{"compound": "TaSiGe", "space_group": "P3₁12, trigonal", "method": "HSEsol", "bulk elastic modulus [GPa]": 194}
{"compound": "Ba3Ag2Sn2", "space_group": "C2/m", "method": "DFT-PBEsol", "bulk elastic modulus [GPa]": 32}